First-principles data

Formula; Symmetry; System; Theory; Remark; Average volume per atom [A^3/atom]
Al3WMo2O12; C2/m; -; r²SCAN; -; 10
PdNi2Pt4Fe; Pm; -; EAM (force field); -; 13
BiCs6SbTe6; R3m; -; GGA-PBEsol; -; 46
Ti3HfN2; P4mm; uniaxial [001] strain of +0.75%; HSE; -; 13
Cu5MnP; P4/mmm; -; GGA-PBEsol; -; 13
Ga2SbAs; Imm2; -; GGA-PBEsol; -; 27
SnCu8Ge; P422; uniaxial [110] strain of +1%; PBEsol+SOC; -; 14
Pb5S2Se2Te; C2/m; -; GGA-PBEsol; -; 28
Al4Ni4Ru3FeMn4; P-43m; -; HSE; doubtful; 13
F; Fmmm; 2 GPa; rev-vdW-DF2; -; 12
Sr3BaO3; Imm2; (001)-plane biaxial strain: +0.5%; MACE-MPA-0 (machine-learned potential); -; 29
Zn2Cd5Se7; R3m; (0001)-plane biaxial strain: +1%; SevenNet-0 (machine-learned potential); -; 28
Ge3Bi2Se6; R3m; 1 GPa; r2SCAN+rVV10; -; 25
Al2NiPt; P4/mmm; -; GGA-PBEsol; -; 13
InAgAu2; I4/mmm; -; optB86b-vdW; -; 18
SiGe4C3; I-42m; -; SCAN+rVV10; -; 14
Hf5Ta4; P-3m1; -; SevenNet-0 (machine-learned potential); -; 20
Rh8RuOs; P2/m; (100)-plane biaxial strain: -2%; GGA-PBEsol; -; 13
BeCd2Mg3Se6; P3m1; -; GGA-PBEsol; -; 25
Pd4RuFe5; Cmmm; -; MACE-MPA-0 (machine-learned potential); -; 14
Ta3BC3; Imm2; -; GGA-PBEsol; -; 10
SnAg2BeS4; I-42m; -; r²SCAN; -; 21
Al4Pt2Mo2Nb; C222; 4 GPa; PET-OMat-S (machine-learned potential); -; 15
Al4CoPt2Ag; Cmmm; -; SevenNet-l3i5 (machine-learned potential); doubtful: it relaxed to a cell whose proportions differ from the given one's by over 8%; 14